We ran revPBE on Sc2InGaO6 (R3) (-1% uniaxial deformation along [0001]) (remark: doubtful) and found that its hole mass (harmonic mean over directions) is 1.462 m_e.